SiBrN(CH3)2* → SiN(CH3)2* + Br* on the Si-terminated Mo3Si(110) surface; r²SCAN+rVV10//rev-vdW-DF2 (remark: the same calculation in rev-vdW-DF2 missed its lab check); intrinsic activation energy of the surface step, from the adsorbed reactant: 0.53 eV
CH3CH2CH2C(ads) → CH3CH2CHC(ads) + H(ads) on IrAl(110) with mixed Al/Ir termination; RPBE//rev-vdW-DF2; intrinsic activation energy of the surface step, from the adsorbed reactant: 0.95 eV
CH2CH(ads) → C2H2(ads) + H(ads) on the W(110) surface; r²SCAN+rVV10//rev-vdW-DF2 (remark: the same calculation in rev-vdW-DF2 missed its lab check); intrinsic activation energy of the surface step, from the adsorbed reactant: 0.04 eV
BHCl2(ads) → BHCl(ads) + Cl(ads) on the Mo(111) surface; optB88-vdW//rev-vdW-DF2 (remark: the same calculation in rev-vdW-DF2 missed its lab check; a reactant or product has no intact minimum; further bonds break past the saddle); intrinsic activation energy of the surface step, from the adsorbed reactant: 0.09 eV; transition-state energy relative to the gas-phase reactant: -2.41 eV
the reaction cyclo[C(CH2)CCHCHCH]* → cyclo[C(CH)CCHCHCH]* + H* on Si-terminated PtSi(011) (axes b < a < c); RPBE//rev-vdW-DF2; intrinsic activation energy of the surface step, from the adsorbed reactant: 1.12 eV
the reaction Ru(Me-amd)2(CO)2* → Ru(Me-amd)(CO)2* + Me-amd* on Ru(10-11), Me-amd: N,N'-dimethylacetamidinate; optB88-vdW//rev-vdW-DF2 (remark: the same calculation in rev-vdW-DF2 missed its lab check; a lower path, on which other bonds change too, may exist); intrinsic activation energy of the surface step, from the adsorbed reactant: 0.23 eV; transition-state energy relative to the gas-phase reactant: -4.98 eV
C2H5(ads) → C2H4(ads) + H(ads) on Al3Sc(111) with mixed Al/Sc termination; RPBE//rev-vdW-DF2; intrinsic activation energy of the surface step, from the adsorbed reactant: 0.78 eV
Zn(acac)* → Zn* + acac* on the Rh(111) surface, acac: acetylacetonate; RPBE//rev-vdW-DF2; intrinsic activation energy of the surface step, from the adsorbed reactant: 0.60 eV
reaction AlH(EtCp)* → Al(EtCp)* + H* on Al-terminated RuAl(100); RPBE//rev-vdW-DF2 (remark: the top lies below the separated reactants or products); intrinsic activation energy of the surface step, from the adsorbed reactant: 0.25 eV
CH3NCNCH3* → CH3NCNCH2* + H* on the Si-terminated CoSi2(111) surface; optB88-vdW//rev-vdW-DF2 (remark: the same calculation in rev-vdW-DF2 missed its lab check); intrinsic activation energy of the surface step, from the adsorbed reactant: 1.66 eV; transition-state energy relative to the gas-phase reactant: -0.74 eV
CH2* → CH* + H* on the Si-terminated C54-TiSi2(111) surface; RPBE//rev-vdW-DF2; intrinsic activation energy of the surface step, from the adsorbed reactant: 0.67 eV
Ir(hfac)(CO)2* dissociation to Ir(CO)2* + hfac* on the (211) facet of iridium, hfac: hexafluoroacetylacetonate; optB88-vdW//rev-vdW-DF2 (remark: the same calculation in rev-vdW-DF2 missed its lab check); intrinsic activation energy of the surface step, from the adsorbed reactant: 0.26 eV; transition-state energy relative to the gas-phase reactant: -3.86 eV